MnCo2Zn in Fm-3m; HSE06 hybrid DFT; density of states within about 0.2 eV of the Fermi level: 0.318 states/eV per atom; spin polarisation near the Fermi level: -17.88 %; largest spin moment on one atom: 3.973 μB
tetragonal InZrSc2 in P4/mmm, no. 123; HSE12s; density of states within about 0.2 eV of the Fermi level: 0.737 states/eV per atom; mean Fermi velocity: 3.934 10⁵ m/s; shear modulus (Hill average): 45.93 GPa; Young's modulus (Hill average): 114.7 GPa; elastic constant C11: 140.5 GPa; elastic constant C12: 24.53 GPa
tetragonal Sn3CuO4 in I4mm, no. 107; rVV10 (remark: not the ground state); density of states within about 0.2 eV of the Fermi level: 0.247 states/eV per atom; spin polarisation near the Fermi level: 17.94 %; largest spin moment on one atom: 0.371 μB
tetragonal Ni2PtSi6 in I4/mmm, no. 139; DFT-LDA; density of states within about 0.2 eV of the Fermi level: 0.304 states/eV per atom
D03 AlCu3, -1.5% biaxial strain in the (110) plane; SCAN+rVV10; density of states within about 0.2 eV of the Fermi level: 0.248 states/eV per atom; mean Fermi velocity: 12.30 10⁵ m/s; energy relative to the unstrained cell: 6.745 meV/atom; mean in-plane stress, positive in tension: -4.929 GPa
orthorhombic Cu2BaO3 in Cmmm, no. 65, +1% biaxial strain in the (001) plane, other dimensions held; vdW-DF-C09; density of states within about 0.2 eV of the Fermi level: 0.306 states/eV per atom
cubic Ag7Ir in Fm-3m, no. 225, at 6 GPa; LDA (VWN); density of states within about 0.2 eV of the Fermi level: 0.415 states/eV per atom
hexagonal Ir6VTi in P-6m2, no. 187; GGA-PBEsol; density of states within about 0.2 eV of the Fermi level: 0.608 states/eV per atom
rhombohedral Pb2SiC in R3m, no. 160, at 1.5 GPa; GGA-PBEsol; density of states within about 0.2 eV of the Fermi level: 0.304 states/eV per atom
trigonal Co2Al3Ru in P3m1, no. 156; DFT-LDA; density of states within about 0.2 eV of the Fermi level: 1.013 states/eV per atom; spin polarisation near the Fermi level: -24.16 %; largest spin moment on one atom: 1.637 μB
tetragonal Zn2Cu2Co2ZrHf in P-4m2, no. 115; HISS; density of states within about 0.2 eV of the Fermi level: 0.204 states/eV per atom; spin polarisation near the Fermi level: 43.23 %; largest spin moment on one atom: 1.860 μB
tetragonal RhCo4Ir3 in P4mm, no. 99, at 1.5 GPa; r2SCAN meta-GGA; density of states within about 0.2 eV of the Fermi level: 1.045 states/eV per atom; spin polarisation near the Fermi level: -34.92 %; largest spin moment on one atom: 2.026 μB
NiZn2In in P63/mmc; GGA-PBEsol; density of states within about 0.2 eV of the Fermi level: 0.288 states/eV per atom
orthorhombic Rh4CoCaP2 in Immm, no. 71, on the lattice of SrCoRh4P2; r2SCAN meta-GGA; density of states within about 0.2 eV of the Fermi level: 0.564 states/eV per atom
trigonal NbTaTiN3 in P3m1, no. 156; r2SCAN meta-GGA; density of states within about 0.2 eV of the Fermi level: 0.430 states/eV per atom
monoclinic Nb2Ta2CN3 in Cm, no. 8, -2% uniaxial strain along [100]; r2SCAN meta-GGA; density of states within about 0.2 eV of the Fermi level: 0.309 states/eV per atom; energy relative to the unstrained cell: 7.523 meV/atom; uniaxial stress, positive in tension: -11.14 GPa